First-principles data

compound & symmetry & theory & elastic stiffness coefficient c$_{13}$ [GPa] & elastic stiffness coefficient c$_{33}$ [GPa] & elastic stiffness coefficient c$_{44}$ [GPa] & direction-averaged Drude plasma frequency [eV] & in-plane Drude plasma frequency [eV] & c-axis Drude plasma frequency [eV] \\
\hline
TaNiCu & P$\bar{6}$m2 & PBEsol & 119.7 & 398.5 & 57.93 & 5.725 & 5.251 & 6.573 \\